{"compound": "a free-standing (001) film of 6 cation layers cut from monoclinic (P21/c) Hf0.5Zr0.5O2", "system": "Hf and Zr in alternate planes, 2×1 cell, bare, doped with 1 Ba for Hf and 1 O vacancy per 53 Å² cell, dopants in the second cation layer at the face with the lower vacuum level before doping", "method": "one-shot HSE06 on r2SCAN+rVV10 orbitals and geometries", "remark": "the same calculation in r2SCAN+rVV10 missed its lab check", "E_seg for Ba from the film centre, negative if favourable [eV per Ba]": -1.233}